SrCaTi2O6 (space group P4mm) / DFT-PBEsol / theoretical density: 4.548 g/cc / mean nearest-neighbour (NN) spacing: 2.033 Å / unit-cell parameter a: 3.861 Å / c: 7.822 Å / mean distance d$_{avg}$ of the 12 nearest atoms from the Ca site: 2.729 Å